{"compound": "NbWTe4", "space_group": "P-3m1", "method": "rVV10", "remark": "doubtful: a reported test of magnetic order or of stability may not show what is said of it", "DOS near EF (about ±0.4 eV) [states/eV per atom]": 0.510}
{"compound": "RuPt3", "system": "(110) surface slab, approx. thickness: 10 Å, orientation: {100} (parent cubic basis)", "method": "DFT (PBEsol)", "unit-cell parameter a [Å]": 3.866, "b [Å]": 7.805, "average distance from each atom to its closest neighbor [Å]": 2.638, "thickness between the outermost atoms [Å]": 7.662}
{"compound": "NiTa2O6 (nickel tantalate)", "space_group": "P4_2/mnm", "method": "PBEsol+DMFT", "largest screened d-shell local moment in the paramagnetic phase [μ_B]": 1.848, "maximum short-time (τ = 0) d-shell moment [μ_B]": 1.894}
{"compound": "MnAlSi", "space_group": "I4mm", "method": "DFT (r2SCAN)", "remark": "doubtful", "mh* (harmonic average over directions) [m_0]": 1.096}